Computed values

| formula | symmetry | method | result |
|---|---|---|---|
| AgCu7 | Fm-3m, No. 225 | revTPSS | density of states within about 0.2 eV of the Fermi level 0.319 states/eV per atom |
| IrNi3Cu2 | P-3m1, No. 164 | r2SCAN | bulk modulus 211 GPa |
| Mg7CuO8 | R-3m, No. 166 | MACE-MPA-0 (machine-learned potential) | volume 9.7 Å³ per atom |
| Sc4Ir3 | R-3m, No. 166 | r2SCAN | lattice constant a 4.518 Å; lattice constant c 22.08 Å; density 9.655 g/cm³; mean distance to the nearest neighbour 2.747 Å |